Simulation summary

According to r²SCAN+rVV10, Ta4Co3 (P6/mmm) has a volume per atom of 14.4 Å3/atom.
According to DFT-r2SCAN, the (202̄1) face of trigonal Sn₆PdSr₂ (P3̄m1) has a γ_surf of 0.45 J/m².
According to r²SCAN+rVV10, Mg2CdTe3 (Cc) has a density ρ of 4.46 g/cc, an E_compound − E_competing phases of 2 meV atom⁻¹ and a cohesive energy Ec of 2.94 eV/atom.
At the r²SCAN+D4 level, rhombohedral Ge₃As₂Te₆ (R3̄m) shows a sliding energy barrier of 1.86 meV Å⁻².
According to DFT-HSE06, KGaGeS4 (P21) has a calculated direct band gap of 3.67 eV and a calculated band gap in the presence of spin-orbit coupling of 3.67 eV.
According to r²SCAN+rVV10, orthorhombic PbRh₂Gd₂ (Cmmm) has a shear modulus G of 35 GPa and a tensile modulus of 93 GPa.
At the a hydrogen-like model (on r²SCAN+rVV10's band mass) level, a vacant In site (VIn) in tetragonal SnIn₂ZnAs₄ (I4̄2m) (remark: a hydrogen-like estimate) shows a depth of the defect donor level below the conduction band edge (DD-RSH-CAM functional) of 0.00 eV and a deepest defect level from the nearest band edge (DD-RSH-CAM) of 0.00 eV.
At the the study of a defect (r²SCAN+rVV10, against HSE06's band edges, with one trapped carrier's self-interaction removed) level, a P-on-Te substitution (PTe) in tetragonal Zn₂CdMg₂Te₅ (I4̄m2) shows a formation energy of the defect with the Fermi level at mid-gap, under growth conditions that favour it of 0.43 eV and a mid-gap defect formation energy minimised over sites and allowed chemical potentials of 0.43 eV.